First-principles data

Formula & Symmetry & Case & Functional & Lowest zone-center optical phonon frequency (negative if imaginary) [cm^-1] \\
\hline
Au₂InSb & R3̄m & +0.8% axial strain in the [11̄00] direction & HSE & 76.34 \\
AlIn₃Se₄ & Pm3̄m & keeping the AlIn₃Te₄ lattice & HSE & -142.9 \\